HISS gives cassiterite (SnO2) (-0.75% isotropic strain within the (100) plane) a calculated bandgap energy of 4.5 eV. Experiment gives unstrained SnO2 (P42/mnm) a band gap of 3.5 eV (approximate). LDA+U gives tetragonal K3VO4 [I-42m] a static dielectric constant κ of 6. PET-OMat-S (machine-learned potential) gives trigonal VTi2SiC4 [P3m1] (-1.5% [11-20] uniaxial strain) a volume of 12 A^3/atom. r2SCAN+rVV10 predicts that trigonal PtPbPO6 [P312] has a DOS within ~0.2 eV of E_F of 0.428 states/eV per atom. DFT-PBEsol gives tetragonal Ag2HgGeSe4 [I-42m] a heat of formation of -0.2 eV per atom. DFT-PBEsol predicts that cubic MgScCu4 [F-43m] has a ν (Hill average) of 0.286, a v_L (polycrystal) of 5.513 km s⁻¹, a transverse sound velocity v_t of the polycrystalline aggregate of 3.020 km s⁻¹ and a Debye characteristic temperature from elastic data of 415.2 K. hybrid DFT (HSE06) predicts that cubic Zr3SnO8 [P-43m] has a lowest Γ-point phonon frequency excluding acoustic modes (imaginary reported as negative) of 123.0 cm^-1. B1WC gives chalcopyrite LiInTe2 (+0.8% isotropic strain within the (110) plane) a calculated bandgap energy of 2.2 eV. Measurements on unstrained LiInTe2 (tetragonal, I-42d) find a band gap of 1.5 eV (direct). DFT-PBEsol gives tetragonal KLiMg2Bi2 [P4mm] a calculated direct band gap of 0.434 eV. DFT-PBEsol predicts that SrMn2Sb2 [P-3m1] (+1% biaxial strain in the (0001) plane) (remark: not the ground state) has a lattice strain perpendicular to the (0001) planes of -0.706 %. DFT (LDA) predicts that rhombohedral MgGeO3 [R32] has a conduction-band effective mass of 0.32 mₑ. hybrid DFT (HSE06) predicts that SnBi3 [Pmm2] has a heat of formation of 0.1 eV per atom. r2SCAN+D3(BJ) gives K4Ta3NbO12 [Im-3m] a calculated direct band gap of 2.473 eV. PET-OMAD-S (machine-learned potential) predicts that cubic Mg3PCl3 [Pm-3m] (remark: without LO-TO splitting) has a top zone-centre optical mode of 339 cm^-1. DFT-PBEsol gives tetragonal SbOBr [P4/nmm] a lowest Γ-point phonon frequency excluding acoustic modes (imaginary reported as negative) of 23.29 cm^-1. hybrid DFT (HSE06) gives rhombohedral Mg2In3AlO8 [R-3m] a calculated direct band gap of 3.785 eV.